the InP/In0.4375Al0.4375Ga0.125As heterojunction on a (001) InP substrate was studied in HSE06+SOC, where its barrier height for electrons going from InP to In0.4375Al0.4375Ga0.125As equals 0.147 eV, its barrier height for holes going from InP to In0.4375Al0.4375Ga0.125As equals -0.238 eV, its computed energy gap of InP equals 1.384 eV and its computed energy gap of In0.4375Al0.4375Ga0.125As equals 1.293 eV. Within DFT (r2SCAN), a film of LaPd5 on F-terminated diamond(001) is found to have an interfacial energy γ of -3.27 J/m². Within r2SCAN+rVV10 with HSE06 band edges, I4/mmm TiAl3(112) on F-43m SiC(110) (remark: this method failed a lab check: a barrier's change between two metals on one substrate) is found to have a Schottky barrier height for electrons of 0.57 eV and a Schottky barrier height for holes of 1.65 eV. a Pm-3m Pd3Sn(110) contact to R-3c AlF3(10-14) was studied in r2SCAN+rVV10 with HSE06 band edges (remark: this method failed a lab check: a barrier's change between two metals on one substrate), where its Schottky barrier height for electrons equals 3.63 eV and its Schottky barrier height for holes equals 7.12 eV. the ilmenite-structured MgTiO3(10−14)/V(110) interface was studied in r2SCAN+rVV10, where its interfacial distance equals 1.20 angstrom. Within DFT (r2SCAN), a-HfO2 with a Nb3Al overlayer (remark: a learned potential made the glass; this method failed a lab check: effective work function on HfO₂) is found to have an effective metal work function of 3.699 eV. the P31c Si3N4(10-10)/Pna21 MgGeN2(010) interface was studied in r2SCAN+rVV10 with HSE06 band edges, where its barrier height for holes going from Si3N4 to MgGeN2 equals 0.80 eV and its barrier height for electrons going from MgGeN2 to Si3N4 equals 2.77 eV. Pm-3m YZn(110) grown on I41/amd SrCu2O2(100) was studied in r2SCAN+rVV10 (remark: this method failed a lab check: work of separation), where its interface separation energy equals 1.87 J/m². the I41/amd HfSiO4(101)/P-4m2 Ga2AsP(112) [zincblende (110)] interface was studied in r2SCAN+rVV10 with HSE06 band edges, where its barrier height for holes going from HfSiO4 to Ga2AsP equals -2.42 eV and its barrier height for electrons going from Ga2AsP to HfSiO4 equals 3.11 eV. Within r2SCAN+rVV10 with HSE06 band edges, I-42d CdGeAs2(110) on I-42d AgGaSe2(110), fit 3 (remark: this method missed its lab check) is found to have a barrier height for holes going from CdGeAs2 to AgGaSe2 of 0.73 eV and a barrier height for electrons going from AgGaSe2 to CdGeAs2 of -0.20 eV. Within r2SCAN+rVV10 with HSE06 band edges, the R-3m RbNdSe2(10-11)/I-42d AgAlSe2(110) interface (remark: 4f levels left out) is found to have a barrier height for holes going from RbNdSe2 to AgAlSe2 of 0.10 eV and a barrier height for electrons going from AgAlSe2 to RbNdSe2 of 0.30 eV. Within r2SCAN+rVV10 with HSE06 band edges, P63/mmc WS2(0001) on R-3m Bi2GeTe4(0001) is found to have a barrier height for holes going from WS2 to Bi2GeTe4 of -0.39 eV. Within r2SCAN+rVV10, R-3m Sr3V2O8(0001) grown on P63/mmc WSe2(0001) is found to have an interface separation energy of 0.38 J/m², a d_min (film–substrate) of 3.32 angstrom and an interface dipole potential step ΔV of -0.45 eV. the Ca-ended orthorhombic perovskite-structured CaTiO3(010)/Rh(111) interface was studied in r2SCAN+rVV10 with HSE06 band edges, where its Schottky barrier height for electrons equals 1.36 eV. Within DFT (r2SCAN), C49-TiSi2(010)/Si0.5Ge0.5(001) interface with As substituted for Ge or Si (2D concentration of 1.62×10¹⁴ atoms per cm²) (remark: the reference site may not be converged; an idealized interface; this method failed its lab check) is found to have an impurity segregation energy (interface minus bulk Si0.5Ge0.5) of -1.55 eV, an E_seg (bulk C49-TiSi2 → interface) of -1.42 eV and a dopant partitioning energy, C49-TiSi2 relative to Si0.5Ge0.5 of -0.13 eV. Within r2SCAN+rVV10 with HSE06 band edges, the R3m GeTe(11-20)/Fm-3m CaF2(111) interface is found to have a barrier height for holes going from GeTe to CaF2 of 5.53 eV and a barrier height for electrons going from CaF2 to GeTe of -3.26 eV.